formula & space group & system & method & remark & result \\
\hline
HfO$_2$ (polar orthorhombic, No. 29) doped with Sc and Ta on 12.5% and 12.5% of the cation sites respectively & - & zero stress, single Hf$_{24}$Sc$_4$Ta$_4$O$_{64}$ SQS cell, homogeneous polarization switching with polar and spacer layers interchanged & HSE06 on r2SCAN+rVV10 geometries & not checked against measurements; may be too low, as this method's own top may lie elsewhere & switching barrier E$_b$ 34.4 meV per formula unit \\
Ti-site-substituted SrTiO$_3$ in the perovskite structure (1 Zr per 4 f.u.) & - & coherently strained (001) film, biaxial ε$_∥$ = +3%, P1 symmetry & LDA & not checked against measurements; for one orientation of the dopants & strain energy relative to the unstrained cell 93.2 meV per formula unit; mean biaxial stress (negative if compressive) 6.5 GPa \\
alpha-quartz silicon(IV) oxide & P3$_2$21 & vacant Si site complexed with a F-on-O substitution (VSi–FO), defect charge of -1 & r2SCAN & - & O Bader charge (one atom, 4.2 Å from the defect center) -1.62 e; O Bader charge (one atom, 5.3 Å from the defect center) -1.60 e \\
Ga-Zn-O in the amorphous phase (Ga:Zn at. ratio 1:5) & - & O atom (bonded to 5 Zn; 2.91 Å from the defect) at an O vacancy (charge +2; the missing O was bonded to 4 Zn; nearest metals Zn at 2.1 Å, Zn at 2.3 Å, Zn at 2.3 Å, Zn at 2.4 Å and Zn at 2.9 Å) & LAK on r2SCAN geometries & such values missed their lab check; a learned potential made the glass & ¹⁷O QCC (C_Q) 2.32 MHz \\
atomic S adsorbed on TiN(111), with a full layer of NH in the places of the next N & - & surface coverage 1.08 /nm² & rev-vdW-DF2 & not checked against measurements; an idealized termination; a bond of the surface opens & binding energy to the surface (negative if bound) -2.92 eV \\
pseudomorphic Ni overlayer on Pt(111) & - & - & r2SCAN+rVV10 & - & lattice misfit of the film to the substrate, relative to the film's own fcc (111) (positive = film under tensile strain) 13.3 % \\
tetragonal IPdTe & P4$_2$/mmc & r2SCAN-optimized geometry & LAK & without dispersion, so weakly bound layers or chains may lie too far apart & ρ₀λ product along a (constant mean free path approximation) 222 ×10⁻¹⁶ Ω m²; c-axis ρ₀λ figure of merit in the constant-mean-free-path approximation 10.2 ×10⁻¹⁶ Ω m²; resistivity times electron mean free path (same λ for all states, from the directional mean of the conductivity) 28.0 ×10⁻¹⁶ Ω m² \\
isolated neutral Sr–Pb atom pair & - & most stable electronic state found, E = 0 for the dissociated atoms & scalar-relativistic MP2 & not checked against measurements; lacks spin-orbit coupling, which matters here & interaction energy ΔE$_{int}$ at 1.1 Å 187.7 eV; interaction energy ΔE$_{int}$ at 1.2 Å 126.5 eV; interaction energy ΔE$_{int}$ at 1.3 Å 86.73 eV; interaction energy ΔE$_{int}$ at 1.4 Å 60.17 eV; interaction energy ΔE$_{int}$ at 1.5 Å 42.06 eV; interaction energy ΔE$_{int}$ at 1.6 Å 29.53 eV \\
substitutional Co on the Si site at the Si-terminated CoSi$_2$(111)/Ti(0001) coincidence interface & - & substituting on the most open Si site, one antisite atom per 0.86 nm², matched at 7:12 surface cells, rotated by 10.9°, Ti strained by -2.2% and -2.2% & r2SCAN & not checked against measurements; an idealized interface, with no sites tried inside the Ti; the partner has distorted; the host has moments that may be an artifact; the interface was relaxed in a higher electronic state & solute segregation energy, referenced to a substitutional site in bulk CoSi$_2$ (negative values favour segregation) -0.13 eV \\
the aqueous conversion of [Ca(C2H6O7P2)(H2O)5] (capped trigonal prismatic, singlet, ligand bound by 2 phosphoryl O, protonated at alcohol O and phosphoryl O ×2) to [Ca(C2H6O7P2)(H2O)6] (dodecahedral, singlet, ligand bound by 2 phosphoryl O, protonated at alcohol O and phosphoryl O ×2) & - & balanced by liquid water; ligand, in any protonation state: 1-hydroxyethane-1,1-diphosphonate & ωB97M-V/SMD//B3LYP-D4 with no outer waters & not checked against measurements & standard Gibbs free energy change at 25 °C 4.6 kJ/mol \\
beta-trisilicon tetranitride & - & O-on-N substitution complexed with an O-on-N substitution (ON–ON), most stable configuration of each charge state & HSE06 & not checked against measurements & V$_{rel}$ (q = 0) 7.2 Å³; formation energy sensitivity to equibiaxial tensile strain in the (001) plane for the defect with charge 0, ∂E$_{form}$/∂ε -224 meV/%; minimum ∂E$_{form}$/∂ε over orientations, uniaxial tension along [100] with lateral relaxation, charge state 0 -84 meV/%; strain sensitivity of the defect formation energy under [100] uniaxial tensile stress, signed maximum over orientations (q = 0) -48 meV/% \\
strontium-substituted tetragonal ZrO$_2$ (P42/nmc) with a cation doping level of 6.25%, a compensating vacancy concentration of 3.12% of O sites and sequential dopant filling of adjacent cation layers parallel to (010) of the ferroelectric phase & - & Zr$_{30}$Sr$_2$O$_{62}$ supercell, cell shape and volume relaxed to zero stress & r2SCAN+rVV10 & - & volume per cation site 33.94 Å³ \\
gas-phase ligand exchange between GaF$_3$ and Al(CH$_3$)$_3$ to form Ga(CH$_3$)F$_2$ and Al(CH$_3$)$_2$F & - & - & ωB97X-D3(BJ) & - & length of the newly formed Ga–C bond in the first product 1.93 Å; Ga–C Mayer bond order in the first product (new bond) 1.11; net atomic charge of Ga in the first product by Hirshfeld partitioning 0.69 e; distance between the newly bonded Al and F atoms in the second product 1.67 Å; second-product Mayer bond order for the newly created Al–F bond 1.06; Hirshfeld atomic charge of Al in the second reaction product 0.65 e \\
substitutional Ta on the Mo site next to Se vacancy in freestanding 2H-MoSe$_2$ monolayer & - & - & rev-vdW-DF2 & not checked against measurements & binding energy E$_b$ for neutral pair from neutral constituents (> 0 is attractive) 0.05 eV \\
orthorhombic La$_3$Ni$_3$Zn & Cmcm & relaxed using the r2SCAN functional, a the shortest axis and c the longest & PBEsol & - & Fermi velocity averaged over the Fermi surface 2.91 ×10⁵ m/s \\
isolated neutral P–Br atom pair & - & most stable electronic state found, E = 0 for the dissociated atoms & scalar-relativistic PBE0 & not checked against measurements & interaction energy ΔE$_{int}$ at 1.8 Å -1.054 eV; interaction energy ΔE$_{int}$ at 2 Å -2.737 eV \\
5-layer stack of MoS2 in AbA BcB AbA BcB CbC stacking & - & atomic planes listed from the bottom, A/B/C for anions and a/b/c for cations & HSE06 on r2SCAN+rVV10 geometries & not checked against measurements & calculated band gap 1.50 eV \\
substitutional F at the O site in a-InGaZnO with In:Ga:Zn = 5:1:6 & - & O site, original bond lengths Ga–O 1.90 Å, Zn–O 1.97 and 2.12 Å, In–O 2.11 Å, E$_F$ at the CBM, referenced to ½F$_2$ and ½O$_2$ & HSE06 (relaxed in HSE06) & a learned potential made the glass; not checked against measurements; one site in one model & defect formation energy E^f[X^q] for q = +1 -1.26 eV \\
W & Im-3m & Os on W's site at the top of the slip by 1/2[11-1] on (112) & r2SCAN & not checked against measurements & E$_{seg}$ at the site nearest the fault plane, negative for binding -0.883 eV \\
substitutional Ni at the Si site 0.6 Å below the Co/Si-terminated CoSi(100) surface & - & - & r2SCAN+rVV10 on rescaled rev-vdW-DF2 geometries & the same calculation in rev-vdW-DF2 missed its lab check on pure metals; the slab may have a lower magnetic state & E$_{seg}$ (vs. equivalent site 4.4 Å deep, negative when this site is preferred) -0.04 eV \\
gas-phase NbI$_3$ fragmenting into NbI$_2$ and atomic iodine & - & - & PBE0-D3(BJ)//ωB97X-D3(BJ) & not checked against measurements & 0 K bond dissociation energy 2.97 eV \\
second intermediate in the aqueous cleavage of the Si-O bond of SiF3-OSi(OH)3 (a cluster model of SiO2) by F⁻ & - & 3 further explicit waters, etchant at 1 mol/L, associative path; at this point: adduct & B3LYP-D4/C-PCM & - & d(Si–O) for the bond to the leaving group 1.717 Å \\
Ga-Zn-O in the amorphous phase (Ga:Zn at. ratio 1:1) & - & O atom (bonded to 1 Ga and 3 Zn; 3.61 Å from the defect) at interstitial H (charge -1; as a hydroxyl; nearest metals Ga at 2.2 Å, Ga at 2.4 Å, Zn at 2.4 Å, Zn at 2.6 Å and Zn at 2.7 Å) & HSE06 on r2SCAN geometries & such values missed their lab check; a learned potential made the glass; metals trap two of the electrons, and in HSE06 such forms are almost never as stable as charge +1; includes a lasting rearrangement of the glass & ¹⁷O QCC (C_Q) -2.67 MHz \\
V2P & Pnma & r2SCAN structure, axes b < a < c & HSE06 + Boltzmann transport with a constant mean free path & the same calculation in r2SCAN missed its lab check & 1/(e·abs(mean R$_H$)) at 295 K 3.60 ×10²² cm⁻³; μ$_H$/λ at 295 K (mean free path λ in nm) 1.34 cm²/(V s) \\